First-principles data

According to transition-state theory on r2SCAN+rVV10, a tungsten adatom on copper (100) (remark: this method missed its lab check on barriers; functionals disagree on its spin; the prefactor is assumed, and may be tenfold off) has a rate per path of exchange with a surface atom (25 °C) of 3.6 s⁻¹, a rate per path of exchange with a surface atom (100 °C) of 860 s⁻¹, a rate per path of exchange with a surface atom (250 °C) of 440000 s⁻¹ and a rate per path of exchange with a surface atom (400 °C) of 1.4e+07 s⁻¹.